Simulation summary

crystal; symmetry; method; result
TbRuSi; Pnma; r2SCAN meta-GGA; "PDOS(EF) of terbium 5d orbitals per eV per atom of Tb 0.73; PDOS(EF) of ruthenium 4d orbitals per eV per atom of Ru 0.81; PDOS(EF) of silicon 3p orbitals per eV per atom of Si 0.50"
ScAg₆Si₂; P4/mmm; r2SCAN meta-GGA; "ωp 5.04 eV; √⟨v_F²⟩ 7.03 ×10⁵ m/s; product of resistivity and mean free path 14.4 ×10⁻¹⁶ Ω m²; min. plasma freq. 4.86 eV; maximum plasma frequency 5.38 eV; ρλ along the most favorable axis 13.4 ×10⁻¹⁶ Ω m²"